First-principles data

With r²SCAN, we obtain for the tin–fluorine complex (SnGa–FN) in GaN (gallium(III) nitride) (charge +1, C1 but nearly Cs symmetry, atom: the defect's F, with 3 Ga as neighbours) a largest eigenvalue of the on-site force-constant matrix (all other atoms held fixed) of 8.04 eV/Å², a second-largest eigenvalue of the single-atom Hessian (all other atoms frozen) of 6.41 eV/Å² and a self-force constant along the softest principal axis with the rest of the lattice frozen of 5.91 eV/Å².
With LAK on r2SCAN geometries, we obtain for an In atom (with a share of the trapped electrons; neighbours O at 2.08, 2.23, 2.29 and 2.34 Å; nearest metal In at 2.87 Å; 2.04 Å from the defect) at an O vacancy holding one H (charge -1; as H on metal; the missing O was bonded to 4 In; nearest metals In at 2.0 Å, In at 2.1 Å, In at 2.3 Å, In at 2.4 Å and In at 3.8 Å) in amorphous indium gallium oxide with an atomic In:Ga ratio of 1:1 (remark: such values missed their lab check, which had only other elements; a learned potential made the glass; it may ionize in a larger cell; metals trap two of the electrons, and in HSE06 such forms are almost never as stable as charge +1) a QCC C_Q for In-115 of -390 MHz and an asymmetry parameter η of the electric field gradient tensor of 0.73.
With r²SCAN, we obtain for an interstitial H atom near the interface of HfO2 with GaN(0001) (GaN side of interface 1 ((0001) Ga face, adjoining HfO2), distance 2.5 Å, bonded neighbors 1 N for charge +1 and 3 Ga for charge -1) (remark: one site in one model; shallow levels aren't counted) a stable charge state at the VBM of GaN of 1 e and a thermodynamically stable charge state at E_F = E_CBM in GaN of -1 e.
With PBEsol ΔSCF on r2SCAN+rVV10 geometries, we obtain for an N atom (in C12H29N3Ta; bonded to 2 C and Ta; one of 2 alike) of the adsorbed product of the step N-H* + Ta(NtBu)(NEt2)3 → N-Ta(NtBu)(NEt2)2* + HNEt2 on β-Si3N4(0001) slab terminated by 6.0 NH2 and 6.0 NH per square nanometer of surface (surface coverage 0.67 nm⁻²) (remark: its lab check passed, but had no case like this; the product may have lower forms) a N 1s core-level binding energy (CLBE, from the surface's pre-adsorption vacuum level, aligned to one measured peak) of 402.17 eV and a N 1s binding energy shift relative to the substrate peak of 1.62 eV.
Calculations on t-ZrO2 (P42/nmc) doped with N and F at 1.56% and 1.56% of the anion positions, respectively (relaxed lattice, Zr32O62NF simulation cell) with LDA (remark: the same calculation in r2SCAN+rVV10 missed its lab check) yield a relative energy with respect to the ferroelectric Pca2_1 phase of 14.6 meV per formula unit.
Calculations on strontium substituting for silicon (SrSi) in zinc-blende Ge0.5Si0.5 (ordered structural model, 1×10²⁰ neutral defects per cm³, strontium displaced from the lattice site on relaxation, like an interstitial with an adjacent vacancy) with HSE06 (partly with r2SCAN force constants) + T-matrix and Boltzmann transport (remark: the same calculation in r2SCAN missed its lab check; rough, as its electronic state depends on the k-points; the real, disordered material conducts heat much less well; rough, as an atom is too loosely held to be harmonic) yield a mean rate of pure mass-difference scattering of phonons by defects at 0.5 THz of 0.0065 ns⁻¹, a mean rate of pure mass-difference scattering of phonons by defects at 1 THz of 0.12 ns⁻¹, a mean rate of pure mass-difference scattering of phonons by defects at 1.5 THz of 0.82 ns⁻¹, a mean rate of pure mass-difference scattering of phonons by defects at 2 THz of 4.8 ns⁻¹, a mean rate of pure mass-difference scattering of phonons by defects at 3 THz of 35 ns⁻¹ and a mean rate of pure mass-difference scattering of phonons by defects at 4 THz of 16 ns⁻¹.
With HSE06-D3(BJ) on r2SCAN+rVV10 geometries, we obtain for one Ne atom on free-standing monolayer h-BN with a 13-atom hole (the three rings about one B) whose 9 rim atoms each carry one H (at the vdW adsorption minimum) a calculated Γ–Γ electronic gap with 92 membrane atoms per supercell of 5.65 eV.
With HSE06, we obtain for the vacancy–fluorine complex (VMg–FO) in MgO (magnesia) (charge 0, spin 1/2, about C4v symmetry, nucleus: Mg with 6 O at 2.01 to 2.23 Å, 2.23 Å from the atom with the most spin) (remark: HSE06, which gave the structure, may spread the hole too far; the isotropic part lacks core polarization) a ²⁵Mg principal hyperfine coupling constant of smallest magnitude of 3.89 MHz, a ²⁵Mg principal hyperfine coupling constant of intermediate magnitude of 6.39 MHz and a magnesium-25 hyperfine interaction along the principal axis of strongest coupling of 6.39 MHz.
With r²SCAN, we obtain for the 13 O atoms (those within 4 Å of the defect) at an O vacancy (charge +2; the missing O was bonded to 4 In; nearest metals In at 2.2 Å, In at 2.4 Å, In at 2.5 Å, In at 2.8 Å and Zn at 3.3 Å) in amorphous In-Ga-Zn oxide (In:Ga:Zn = 3:1:1) (remark: not checked against measurements; a learned potential made the glass; includes a lasting rearrangement of the glass; without the cell's charged background, about 0.2 eV higher per unit of positive charge) a mean initial-state chemical shift in O 1s binding energy with respect to the same sites in the defect-free host of 0.12 eV.
With r2SCAN+rVV10, we obtain for a free-standing rutile (P42/mnm) GeO2(110) slab with 4 cation layers (cell: 2×1, cell area: 36 Å², NH3 uptake: 2 per face per cell) (remark: not checked against measurements) a diagonal component of the surface stress tensor along the 5.75 Å cell edge (tension positive) of -2.51 N/m, a surface stress component perpendicular to the 5.75 Å axis (positive in tension) of -0.37 N/m and an abs. shear surface stress (along the 5.75 Å cell axis) of 0.00 N/m.
With r2SCAN+rVV10, we obtain for Ca/Nb co-substituted HfO2 (monoclinic, P21/c) with cation fractions of 6.25% and 12.5%, respectively (σ = 0, single SQS configuration, Hf26Nb4Ca2O64) a mean Born charge of niobium of 6.06 e, a mean Born charge of hafnium of 5.19 e, a mean Born charge of calcium of 2.56 e and a mean Born charge of oxygen of -2.57 e.
With r2SCAN+rVV10//rev-vdW-DF2, we obtain for Co(CO)3(NO)* → Co(CO)2(NO)* + CO* on Co/Si-terminated CoSi2(110) (remark: the same calculation in rev-vdW-DF2 missed its lab check; a bond is so stretched that an adsorbate may be little more than its pieces; a ligand is bound by another atom than usual; the barrier may be far too high, as the path may not begin at the reactant's lowest pose; it probably has a faster way to split; the saddle is mainly another motion than the bond's breaking) a forward barrier E_a,fwd, referenced to the adsorbed reactant of 0.54 eV.
Calculations on a 2-atom Sn cluster on monolayer MoSe2 (lowest form found, unreacted with the surface) with rev-vdW-DF2 (remark: the same calculation in r2SCAN+rVV10 missed its lab check; the program warned about an electronic state) yield an E_b = (E_slab + n E_atom − E_cluster/slab)/n of 1.98 eV.
With optB88-vdW//rev-vdW-DF2, we obtain for the reaction NH3* + Cl* → NH2* + HCl* on the Si/Ti-terminated Ti5Si3(0001) surface (remark: not checked against measurements; the program warned about an electronic state) a reaction energy for separately adsorbed reactants and products of 2.03 eV.
Calculations on the formation of HfI3* and HI* from HfI4* and H* on the silicon-terminated HfSi(210) surface (indexed with b < c < a) with harmonic transition-state theory on RPBE//rev-vdW-DF2 yield a log10 k_fwd (s⁻¹ per site, unit coverages) at 200 °C of -6.3, a log10 k_fwd (s⁻¹ per site, unit coverages) at 300 °C of -2.9, a log10 k_fwd (s⁻¹ per site, unit coverages) at 400 °C of -0.5 and a log10 of the reverse reaction rate per site in s⁻¹ at unit coverages and 300 °C of 6.0.
Calculations on an N dangling bond (backed by two Si) with added H near the interface of SiO2 on Si3N4 (model 2) (z = 5.1 Å into amorphous Si3N4, with z = 0 at interface 1) with r²SCAN (remark: one site in one model; this method missed its lab check) yield a relaxed N-H bond length, charge 0 of 1.012 Å, a harmonic N-H stretch wavenumber, charge state 0 of 3543 cm-1, an anharmonically corrected N-H stretching frequency, q = 0 of 3392 cm-1, a harmonic N-D stretching-mode wavenumber in the 0 charge state of 2589 cm-1 and an anharmonic stretch wavenumber of the N-D bond, charge 0 of 2508 cm-1.
With HISS, we obtain for a V_O–2F complex near the a-SiO2/monolayer MoS2 interface (z = 1.8 Å into amorphous SiO2, with z = 0 at interface 1) (remark: one site in one model; includes a wider rearrangement of the stack; not checked against measurements) a binding energy (positive if bound) relative to 2 free F atoms (Fermi level at the VBM of monolayer MoS2) of 11.12 eV.
With PBE0-D3(BJ) on r2SCAN+rVV10 geometries, we obtain for the reaction Ti-O + HCl → Ti-Cl + H-O of one molecule with one Ti-O bond in amorphous-phase SrTiO3 (single representative site, bond length 2.12 Å, nearest neighbors 5 O for the attacked Ti and 2 Ti and 2 Sr for the leaving O, whose other bonds lie at 97°, 100° and 134° to the breaking bond) (remark: the same calculation in r2SCAN+rVV10 missed its lab check on reaction energies; a learned potential made the glass; other bonds change too; the search is unsure in glasses with a metal; the molecule falls apart with no barrier) a reaction energy ΔE referenced to the isolated molecule and the bare glass, negative if favorable of -0.36 eV.
With r2SCAN+rVV10, we obtain for GaN (wurtzite), Mg content 4.17% and Ta content 2.08% of cation sites (stress-free, one Ga45Mg2TaN48 SQS, most favourable unconstrained ferroelectric reversal path identified in a cell of 48 f.u.) (remark: not checked against measurements) a polarization reversal barrier of 114.6 meV per formula unit.
With r²SCAN, we obtain for H interstitial near the o-HfO2(100)/a-SiO2 interface (d = 1.9 Å from interface 1 into a-SiO2, bonding: 1 O (q = +1), 1 Si (q = -1)) (remark: one site in one model; its depth differs with its charge; the same calculation in HSE06 missed its lab check) a (+1/-1) charge transition level above the VBM of orthorhombic HfO2 of 3.26 eV.
Calculations on vacancy-mediated scandium diffusion in NiAl (nickel monoaluminide) (space group Pm-3m, cubic) (Al-substitutional, in a pair with V_Al, rich limits at Δμ_i = 0 or zero vacancy formation energy, whichever is reached first, without other compounds) with PBEsol on r2SCAN geometries (remark: the same calculation in r2SCAN missed its lab check; an upper bound; diffusion in real samples may be far faster) yield an E_a for diffusion, equilibrium c_v, Ni-rich of 2.69 eV and an E_a for diffusion, equilibrium c_v, Al-rich of 3.81 eV.
With PBEsol on r2SCAN geometries, we obtain for vacancy-mediated antimony diffusion in RhAl (rhodium aluminide) (space group Pm-3m, cubic) (replacing aluminum, with an aluminum-site vacancy as its partner) (remark: not checked against measurements; an upper bound; activation energies built on it missed their lab check) an activation energy for migration in three dimensions of 2.25 eV and a peak energy of the highest impurity–vacancy exchange step, measured from the most strongly bound impurity–vacancy pair of 2.22 eV.
Calculations on the removal of one surface atom as GeCl3(g) on clean p(2×2)-reconstructed Ge(100) surface with asymmetric (buckled) dimers after uptake of 7.8 Cl atoms/nm² (1.28 nm² supercell) with r2SCAN+rVV10 (remark: not checked against measurements; a rebuilt layer, which a real surface needn't reach; an upper bound) yield a ΔE_removal at the most favorable site found, with any ligands drawn from the surface of 2.52 eV.
With transition-state theory with Eckart tunneling on r2SCAN-D4//ωB97X-D3(BJ), we obtain for the protolytic elimination of HI from SiH2I2 + (CH3)2NNH2 to form SiH2INHN(CH3)2 in the gas phase (remark: the same calculation in ωB97M-V missed its lab check on rates) a log10 k at 100 °C (high-pressure limit, k in cm³ molecule⁻¹ s⁻¹) of -14.9, a log10 k at 200 °C (high-pressure limit, k in cm³ molecule⁻¹ s⁻¹) of -14.9, a log10 k at 300 °C (high-pressure limit, k in cm³ molecule⁻¹ s⁻¹) of -14.9 and a log10 k at 400 °C (high-pressure limit, k in cm³ molecule⁻¹ s⁻¹) of -14.9.